According to B2GP-PLYP-D3(BJ)//ωB97X-D3(BJ), the electron-induced loss of a singly charged oxygen cation from gas-phase IrOCl4 leaving neutral IrCl4 and 2 free electrons (remark: not checked against measurements) has a thermochemical threshold energy at 0 K of 16.92 eV.